Calculated properties

sapphire (Al$_{2}$O$_{3}$), C-Ca pair (C$_{Al}$–Ca$_{Al}$), charge -3, spin 1/2, about C1 symmetry, nucleus: Al with 3 O at 1.77 to 1.86 Å and 1 C at 2.04 Å, 2.04 Å from the atom with the most spin by DD-PBE0 on HSE06 geometries (remark: the isotropic part lacks core polarization) → a$_{iso}$(²⁷Al) 21.8 MHz, ²⁷Al anisotropic hyperfine constant b (A∥ = a + 2b) 3.74 MHz
w-AlN, Hf-S pair (Hf$_{Al}$–S$_{N}$), charge 0, spin 1, about C3v symmetry, nucleus: Al with 4 N at 1.84 to 1.91 Å, 3.2 Å from the atom with the most spin, mean of 6 alike by DD-PBE0 on HSE06 geometries (remark: the isotropic part lacks core polarization) → a$_{iso}$(²⁷Al) 2.42 MHz, ²⁷Al anisotropic hyperfine constant b (A∥ = a + 2b) -0.62 MHz